compound & system & theory & remark & thermochemical threshold at 0 K [eV] \\
\hline
gas-phase Br⁺ formation via e⁻ + TeBr → Te + Br⁺ + 2e⁻ & - & ωB97M-V//ωB97X-D3(BJ) & not checked against measurements & 13.85 \\
the gas-phase dissociative ionization e⁻ + RuO2F2 → RuOF2⁺ + O + 2 e⁻ & - & B2GP-PLYP-D3(BJ)//ωB97X-D3(BJ) & not checked against measurements; a ground state's spin is unsure & 14.81 \\
gas-phase dissociative electron attachment e⁻ + TiCl2(OMe)2 → TiCl(OMe)2⁻ + Cl & - & r²SCAN-D4//ωB97X-D3(BJ) & not checked against measurements; a ground state's spin is unsure & 3.98 \\
dissociative electron capture by gaseous CH$_2$F$_2$ to give CH$_2$F⁻ and atomic fluorine & - & B2GP-PLYP-D3(BJ)//ωB97X-D3(BJ) & not checked against measurements & 4.91 \\
dissociative ionisation of gas-phase P$_2$H$_4$ by electron impact, giving PH$_2$⁺, neutral PH$_2$ and 2 outgoing electrons & parent molecule: diphosphane & B2GP-PLYP-D3(BJ)//ωB97X-D3(BJ) & not checked against measurements & 12.14 \\
the gas-phase ion-pair formation e⁻ + AlCl2Br → AlClBr⁺ + Cl⁻ + e⁻ & - & B2GP-PLYP-D3(BJ)//ωB97X-D3(BJ) & not checked against measurements & 9.00 \\
the gas-phase dissociative ionization e⁻ + Rh(SiH3)(CO) → Rh(SiH3)⁺ (rearranged) + CO + 2 e⁻ & - & PBE0-D3(BJ)//ωB97X-D3(BJ) & not checked against measurements & 9.58 \\
the gas-phase dissociative electron attachment e⁻ + SiO(OH)2 → SiO(OH)⁻ + OH & - & r²SCAN-D4//ωB97X-D3(BJ) & not checked against measurements & 2.86 \\
formation of the In(O$_2$CH)⁺/O$_2$CH⁻ ion pair in electron collisions with free In(O$_2$CH)$_2$ molecules & - & B2GP-PLYP-D3(BJ)//ωB97X-D3(BJ) & not checked against measurements & 7.79 \\
gas-phase dissociative electron attachment e⁻ + Rh(allyl)2 → Rh(allyl) + allyl⁻ & - & CCSD(T)//ωB97X-D3(BJ) & not checked against measurements & 2.17 \\
formation of the B(SH)$_2$⁺/SH⁻ ion pair in electron collisions with free B(SH)$_3$ molecules & - & B2GP-PLYP-D3(BJ)//ωB97X-D3(BJ) & not checked against measurements & 8.97 \\
the gas-phase dissociative electron attachment e⁻ + RuMe2 → RuMe + CH3⁻ & - & CCSD(T)//ωB97X-D3(BJ) & not checked against measurements & 2.27 \\